orthorhombic nickel monosilicide (NiSi) (Pmmn) | DFT (PBEsol) | mean density of states in a window of roughly ±0.2 eV centred on E_F: 0.277 states/eV per atom | average Fermi velocity: 5.838 10⁵ m/s
orthorhombic TaWN₂ (Pmm2), (010)-plane biaxial strain: +0.5% | DFT (PBE) | mean density of states in a window of roughly ±0.2 eV centred on E_F: 0.391 states/eV per atom | average Fermi velocity: 5.098 10⁵ m/s